Simulation summary

formula	system	method	result
first transition state in the aqueous cleavage of the Si-C bond of Si(OSiH3)(OH)2-CH3 (a cluster model of a low-k organosilicate) by F⁻ with NH4⁺	3 further explicit waters, etchant at 1 mol/L, its parts already together, associative path; at this point: Si-F forms	ωB97M-V/SMD//B3LYP-D4	Wiberg bond index of the Si–C bond to the leaving group 0.79; net atomic charge of the silicon centre from intrinsic atomic orbitals 1.81 e; IAO partial charge of the leaving carbon atom -0.93 e; WBI(Si–F, forming) 0.19
first transition state in the aqueous cleavage of the Si-C bond of SiF3-CH2NH2 (a cluster model of a low-k film, as made or after a plasma) by OH⁻	3 further explicit waters, etchant at 1 mol/L, associative path; at this point: Si-O forms and H transfer	ωB97M-V/SMD//B3LYP-D4	Wiberg bond index of the Si–C bond to the leaving group 0.82; net atomic charge of the silicon centre from intrinsic atomic orbitals 2.00 e; IAO partial charge of the leaving carbon atom -0.60 e; WBI(Si–O, forming) 0.06
the first transition state in the aqueous cleavage of the Si-C bond of Si(OH)3-CH3 (a cluster model of a low-k organosilicate) by HF	no further explicit waters, etchant at 1 mol/L, associative path; at this point: Si-F forms and H transfer	ωB97M-V/SMD//B3LYP-D4	Wiberg bond index of the Si–C bond to the leaving group 0.83; net atomic charge of the silicon centre from intrinsic atomic orbitals 1.85 e; IAO partial charge of the leaving carbon atom -0.93 e; WBI(Si–F, forming) 0.20
third transition state in the aqueous cleavage of the Si-C bond of SiF3-CH2Cl (a cluster model of a low-k film, as made or after a plasma) by F⁻	3 further explicit waters, etchant at 1 mol/L, associative path; at this point: Si-C breaks and H transfer	ωB97M-V/SMD//B3LYP-D4	Wiberg bond index of the Si–C bond to the leaving group 0.26; net atomic charge of the silicon centre from intrinsic atomic orbitals 2.00 e; IAO partial charge of the leaving carbon atom -0.70 e
the second transition state in the aqueous cleavage of the Si-C bond of Si(OH)2F-CH2SiH3 (a cluster model of SiC or SiCO) by two HF	3 further explicit waters, etchant at 1 mol/L, its parts already together, associative path; at this point: Si-F forms and 3 H transfers	ωB97M-V/SMD//B3LYP-D4	Wiberg bond index of the Si–C bond to the leaving group 0.73; net atomic charge of the silicon centre from intrinsic atomic orbitals 1.85 e; IAO partial charge of the leaving carbon atom -1.10 e; WBI(Si–F, forming) 0.22
intermediate in the aqueous cleavage of the Si-C bond of Si(OH)F2-CH3 (a cluster model of a low-k organosilicate) by two HF	3 further explicit waters, etchant at 1 mol/L, its parts already together, associative path; at this point: adduct	ωB97M-V/SMD//B3LYP-D4	Wiberg bond index of the Si–C bond to the leaving group 0.74; net atomic charge of the silicon centre from intrinsic atomic orbitals 1.89 e; IAO partial charge of the leaving carbon atom -0.92 e
transition state in the aqueous cleavage of the Si-C bond of Si(OH)3-CH3 (a cluster model of a low-k organosilicate) by water	4 further explicit waters, in pure water, direct path with no adduct; at this point: Si-O forms, Si-C breaks and 2 H transfers	ωB97M-V/SMD//B3LYP-D4	Wiberg bond index of the Si–C bond to the leaving group 0.24; net atomic charge of the silicon centre from intrinsic atomic orbitals 1.88 e; IAO partial charge of the leaving carbon atom -1.00 e; WBI(Si–O, forming) 0.61